Calculated properties

PH2* dissociation to PH* and H* on Mo/Si-terminated t-MoSi2(110) | optB88-vdW//rev-vdW-DF2 (remark: not checked against measurements) | Δ_rE for separately adsorbed species -0.24 eV
elementary step cyclo[C(CH3)(O)CHCCHCH]* → cyclo[C(CH3)(O)CHCCCH]* + H* on the Rh(100) surface | RPBE//rev-vdW-DF2 (remark: not checked against measurements) | Δ_rE for separately adsorbed species 0.17 eV
α-cristobalite SiO2(101) with a single-silanol density of 4.9 nm⁻², reaction O-GaEt(OH)* + H2O → O-Ga(OH)2* + C2H6 (co-reactant's ligand exchange; following O-H* + GaEt3 → O-GaEt2* + C2H6 and then O-GaEt2* + H2O → O-GaEt(OH)* + C2H6; the grafted Ga is bonded to one O and one OH of the surface), 1.63 nm² cell | HSE06-D3(BJ)//r2SCAN+rVV10 (remark: not checked against measurements) | reaction energy with reactants and products at infinite separation -0.01 eV | reaction energy from separated reactants to separated products at the most favorable site found -0.52 eV | energy change on going from infinitely separated reactants to surface-bound products, before any desorb -0.33 eV | desorption energy of the gaseous byproduct 0.32 eV
reaction AlH2(Me-amd)* → AlH2* + Me-amd* on Al-terminated NiAl(100), Me-amd: N,N'-dimethylacetamidinate | r2SCAN+rVV10//rev-vdW-DF2 (remark: this method puts whole depositions too far uphill) | Δ_rE for separately adsorbed species 0.27 eV
reaction Mo(CH2CHCH2)Cp(CO)2* + O* → Mo(CH2CCH2)Cp(CO)2* + OH* on Mo(111) | rev-vdW-DF2 (remark: this method puts whole depositions too far uphill) | Δ_rE for separately adsorbed species 0.15 eV
amorphous SiBCN containing 8 atomic percent hydrogen (modeled as Si28B24N54C8H10), reaction B-N + CH3OH → B-OCH3 + H-N of one molecule with one B-N bond, mean over 3 typical bonds | r2SCAN+rVV10 (remark: this method missed its lab check on reaction energies; the glass is a bond-switching model; this glass's gap and easiest reactions may be those of defects; many such bonds gave no path; at some sites the attacked bond doesn't fully break) | overall reaction energy from the free gas molecule and guest-free glass to the product (negative if downhill) -0.08 eV
reaction Al(N(CH3)2)* → Al* + N(CH3)2* on Al/Cu-terminated θ-CuAl2(101) | r2SCAN+rVV10//rev-vdW-DF2 (remark: this method puts whole depositions too far uphill) | Δ_rE for separately adsorbed species -0.09 eV
amorphous Si3N4 functionalized with NH2 (4.3/nm²) and NH (4.3/nm²), etch step (*N)3SiF + HCl(g) → (*N)2SiClF + *NH (HCl breaking the Si-N back bond), at the Si that starts bonded to F at 1.60, N at 1.73, N at 1.76 and N at 1.78 Å, whose 1.73 Å bond breaks, 1.16 nm² cell | r2SCAN+rVV10 (remark: not checked against measurements; one patch of a glass that a learned potential made; one site of one small amorphous model; the surface is metastable, as it has a lower form) | reaction energy from separated reactants to product at the most favorable site found -1.42 eV
reaction Co(CH3CH(CH3)NCHCNCH(CH3)CH3)(iPr-dad)* → Co(iPr-dad)* + CH3CH(CH3)NCHCNCH(CH3)CH3* on Co/Si-terminated CoSi2(110), iPr-dad: 1,4-diisopropyl-1,4-diazabutadiene | r2SCAN+rVV10//rev-vdW-DF2 (remark: this method puts whole depositions too far uphill) | Δ_rE for separately adsorbed species -2.40 eV
wurtzite ZnO(0001) with a bridging hydroxyl coverage of 5.6 OH/nm², reaction OH* + phenol → OPh* + H2O (surface group's replacement), 1.08 nm² cell | r2SCAN+rVV10 (remark: not checked against measurements; the polar slab has an unscreened field; the product isn't quite the equation's) | energy of the separated products relative to the separated reactants -0.45 eV | reaction energy excluding product desorption (separated reactants to adsorbed products) -1.86 eV | desorption energy E_des (gaseous product) 1.41 eV
Cl-terminated Si0.5Ge0.5(100)-(2×1) surface with one Cl per dimer atom, etch step (*Si)2SiCl2 + Cl(g) → (*Si)SiCl3 + *Si• (Cl• breaking the Si-Si back bond; once the site has reacted with 1 Cl2), at a site where one Si atom starts bonded to Cl at 2.04, Cl at 2.06, Si at 2.33, Si at 2.34 Å, 1.22 nm² cell | HSE06-D3(BJ)//r2SCAN+rVV10 (remark: not checked against measurements; includes the strain of a crowded layer; one random arrangement of the alloy; the path was followed in a higher electronic state; without the halogen atom's spin-orbit coupling) | reaction energy relative to the separated reactants -2.21 eV
clean Ge(001)-2×1, reaction GeH4(g) → GeH3* + H* (dissociative adsorption; GeH3 goes to the B atom and H to the Ge atom) at the two atoms of one dimer (bare Ge and bare B), 2.56 nm² cell | HSE06-D3(BJ)//r2SCAN+rVV10 (remark: not checked against measurements; one fragment hasn't reached its own site; other bonds change too) | reaction energy from separated reactants to product -1.31 eV
NH3* → NH2* + H* on Ru(0001) already carrying 6.9 × 10¹⁴ Cl adatoms/cm², 1.02 nm² cell | rev-vdW-DF2 (remark: not checked against measurements) | Δ_rE for separately adsorbed species 0.72 eV
the reaction Hf(NH2)I* → HfI* + NH2* on Hf/N-terminated HfN(100) | r2SCAN+rVV10//rev-vdW-DF2 (remark: this method puts whole depositions too far uphill) | Δ_rE for separately adsorbed species 1.30 eV
dissociation of adsorbed CHOH into adsorbed COH and adsorbed H on the Si-terminated (021) surface of ZrSi2 (c < a < b setting) | optB88-vdW//rev-vdW-DF2 (remark: not checked against measurements) | Δ_rE for separately adsorbed species 0.11 eV
borophosphosilicate glass with three B and two P to 14 Si (modelled as Si28B6P4O75), reaction Si-O + HCl → Si-Cl + H-O of one molecule with one Si-O bond, at one 1.62 Å bond picked for a low transition state, with the attacked Si bonded to 4 O, and the leaving O to 2 Si at an angle of 137° to the bond | rev-vdW-DF2 on r2SCAN+rVV10 geometries (remark: the same calculation in r2SCAN+rVV10 missed its lab check on reaction energies; the glass is a bond-switching model) | overall reaction energy from the free gas molecule and guest-free glass to the product (negative if downhill) 0.60 eV
surface reaction CHCCHCHC_ads → CHCHC_ads + CHC_ads over Ir(100) | r2SCAN+rVV10//rev-vdW-DF2 (remark: not checked against measurements) | Δ_rE for separately adsorbed species 0.28 eV
bare m-WO3(001) surface, etch step *W + *OH + HBr(g) → *W-Br + H2O(g) (HBr turning OH into H2O; once the site has reacted with 1 HBr), 1.08 nm² cell | HSE06-D3(BJ)//r2SCAN+rVV10 (remark: not checked against measurements; other bonds change too) | reaction energy from the separated reactants to the separated products, at the best site found 0.12 eV
the reaction CCHCHCHCC* → CCHCHCHC* + C* on Si-terminated TiSi(210) (axes b < c < a) | RPBE//rev-vdW-DF2 (remark: not checked against measurements; the surface itself rearranges) | Δ_rE for separately adsorbed species 0.79 eV
reaction SiH3Cl* → SiH3* + Cl* on Si-terminated IrSi(011) (axes b < a < c) precovered with 4.4 PF3 per nm², 1.57 nm² cell | optB88-vdW//rev-vdW-DF2 (remark: not checked against measurements; an adsorbed state may be short-lived) | Δ_rE for separately adsorbed species -0.40 eV
otherwise H-terminated Ge(001)-(2×1), reaction CH3* + H* → CH4(g) (recombinative desorption) at facing atoms of two dimer rows (Ge-CH3 and Ge-H), 2.56 nm² cell | rev-vdW-DF2//r2SCAN+rVV10 (remark: not checked against measurements) | ΔE to the non-interacting products (reaction energy) 1.16 eV | energy change of reaction up to the adsorbed products 1.02 eV | desorption energy E_des (gaseous product) 0.13 eV
the reaction Al(CH3CH(CH2)CH3)2* + ZrF4* → Al(CH3CH(CH2)CH3)2F* + ZrF3* on Al-terminated D023-ZrAl3(110) | optB88-vdW//rev-vdW-DF2 (remark: this method puts whole depositions too far uphill) | Δ_rE for separately adsorbed species 0.55 eV
Si(111), with one H on each top Si atom, etch step (*Si)2SiBr2 → the surface without it + SiBr2(g) (SiBr2 leaving; once the site has reacted with 1 HBr), 1.15 nm² cell | HSE06-D3(BJ)//r2SCAN+rVV10 (remark: not checked against measurements) | reaction energy, products adsorbed (before desorption) 2.59 eV
non-crystalline SiC hydrogenated to 42 at.% H (cell formula Si40C44H60), reaction Si-H + CH3OH → Si-OCH3 + H2 of one molecule with one Si-H bond, mean over 3 typical bonds | PBE0-D3(BJ) on r2SCAN+rVV10 geometries (remark: the same calculation in r2SCAN+rVV10 missed its lab check on reaction energies; the glass is a bond-switching model) | reaction energy (relative to the gas-phase molecule and pristine glass, by-product in the gas phase, negative if exothermic) 0.02 eV